DFT results

vdW-DF-C09 run on GaIn2As3 [Cmcm] finished: density of states within about 0.4 eV of the Fermi level = 0.483 states/eV per atom
DFT (PBE) run on hexagonal lanthanum aluminum carbide (LaAl₃C₃) [#194] finished: density of states within about 0.4 eV of the Fermi level = 0.168 states/eV per atom